DFT results

* MgLaSn (P31m), neutral native Sn interstitial, supercell size: 27 atoms, reference: pure elements: PBEsol defect formation enthalpy ΔHf 1.23 eV
* Ti4TaAl5 (P2/m): HSE06 (remark: doubtful: it includes the strain energy of another functional's geometry) enthalpy of formation -0.43 eV/atom
* Cu2ZnO3 (Pmmn), (100) face, 7.8-Å-thick slab: HSE06 theoretical direct gap Eg,dir 0.640 eV
* Lu3NiGa2Ge3 (P-62m): HSE06 density of states within about 0.4 eV of the Fermi energy 0.338 states/eV per atom
* MnAu3 (P63/mmc), (0001) surface, 4.7 Å film: HSE06 (remark: not the ground state) density of states within about 0.2 eV of the Fermi energy 0.357 states/eV per atom, largest single-site spin moment (m_max) 4.599 μB
* CaAu2 (Imma), neutral N interstitial, 24-atom host supercell, Ca-rich regime: HSE06 (remark: doubtful: it includes the strain energy of another functional's geometry) defect formation enthalpy ΔHf 2.01 eV
* CdZn3Se2Te2 (P3m1): r2SCAN hole eff. mass (directional harmonic avg.) 0.299 m0
* Fe4Pd4Ni (I4/mmm), (001) face, 3.6-Å-thick slab: PBEsol net magnetic moment μ 1.62 Bohr magnetons per atom
* Nb6Mo5Ge (Immm), (001) face, 6.8-Å-thick slab: r2SCAN mean nearest-neighbour distance 2.719 Å, separation of the film's two opposite outermost atomic planes 4.524 Å, smallest interatomic separation 2.648 Å
* Cd2Zn4S3Se3 (P3m1), neutral vacant Zn site (site 4 of 4), supercell size: 48 atoms, reference: pure elements: PBEsol (remark: doubtful) defect formation enthalpy ΔHf 2.97 eV
* L12 Pt3In, Mg-for-In substitution, substitution level 1/8: PBEsol substitution energy -0.74 eV
* In6GaP4As3 (Cm): r2SCAN cell parameter a 29.97 Å, b-axis lattice constant 4.186 Å, unit-cell parameter c 5.924 Å
* Y3AlO6 (R-3): HSE12 theoretical maximum bandgap in the neighbourhood of the Fermi energy 6.833 eV, theoretical ε(lowest unoccupied) − ε(highest occupied) 6.833 eV
* Y5Ag (P4/mmm): r2SCAN enthalpy of formation -0.07 eV/atom
* Zr3Nb2MoN6 (P-6m2): HSEsol elastic stiffness constant C33 624.4 GPa, elastic stiffness constant C44 160.9 GPa, Voigt-Reuss-Hill Poisson ratio ν_VRH 0.264
* GdTaO4 (P2/c), Cd-for-Gd substitution, substitution level 1/4: PBEsol substitution energy 8.71 eV
* TiCr2 (Fd-3m): r2SCAN density of states within about 0.4 eV of the Fermi energy 0.587 states/eV per atom
* TlAgMnSnBr6 (R3): r2SCAN net magnetic moment μ 0.50 Bohr magnetons per atom
* Au3Ag3Al2 (P-62m): r2SCAN cell parameter a 7.346 Å, unit-cell parameter c 2.891 Å
* Li4CuNCl2 (Immm), (100) face, 9.0-Å-thick slab: WC theoretical E_gap 0.00 eV
* AuAl8 (I4/mmm), (001) face, 6.0-Å-thick slab: HSE03 (remark: doubtful) density of states within about 0.2 eV of the Fermi energy 0.289 states/eV per atom
* WSeS (P-6m2), neutral S vacancy, 24-atom cell, from the pure elements: rev-vdW-DF2 defect formation enthalpy ΔHf 3.67 eV
* β-Ge3N4: vdW-DF2 theoretical maximum bandgap in the neighbourhood of the Fermi energy 2.078 eV, theoretical ε(lowest unoccupied) − ε(highest occupied) 2.078 eV
* Ni (R-3m): PBEsol+DMFT largest lasting magnetic moment of any d shell in the paramagnetic regime 0.325 μB, instantaneous d-shell moment (maximum over sites) 1.041 μB, effective mass enhancement 2.244
* Na3MoO3F3 (R3): CHGNet 0.3.0 (machine-learned potential) bulk elastic modulus 38 GPa
* LaAl3O6 (C2/c): r²SCAN+D3(BJ)-ATM theoretical direct gap Eg,dir 4.777 eV
* Rh4Ni (I4/m): PBEsol bulk elastic modulus 282 GPa
* MnCoSi2 (P4/mmm): WC density of states within about 0.4 eV of the Fermi energy 0.377 states/eV per atom
* ordered Sc0.25In0.5Ga0.25N (C2/m), (010) face, 4.8-Å-thick slab: AM05 (remark: doubtful: it includes the strain energy of another functional's geometry) surface energy σ 2.11 J m-2
* MgZnSnO4 (Cm), neutral vacant Sn site (4-fold site), 28-atom supercell: optPBE-vdW net μ_spin per cell 4 μB, largest single-site spin moment (m_max) 0.538 μB
* Mg2Al2S3Te2 (P-3m1), isolated sheet, 1-layer-thick film: LDA electron affinity 3.05 eV
* Cd2GeSe4 (I-42m): r2SCAN effective mass of electrons 0.19 m0